PET-OMat-S (machine-learned potential) predicts that rhombohedral Ga<sub>4</sub>Al<sub>3</sub>N<sub>7</sub> [R3m, no. 160] (remark: without LO-TO splitting) has a top optical phonon of 738 cm-1.
HSE03 gives rhombohedral CaYTeSe [R3m, no. 160] a density of states within about 0.2 eV of the Fermi level of 0.375 states/eV per atom and a mean Fermi velocity of 5.984 10⁵ m/s.
r2SCAN predicts that orthorhombic CeCoGe<sub>3</sub> [Fmm2, no. 42] (remark: doubtful: a label or description may not fit the structure that was computed) has a lattice constant a of 6.062 Å and a lattice constant b of 6.064 Å.
r2SCAN gives rhombohedral In<sub>2</sub>Al<sub>3</sub>N<sub>2</sub>Sb<sub>3</sub> [R3m, no. 160] a volume of 23.2 Å³/atom.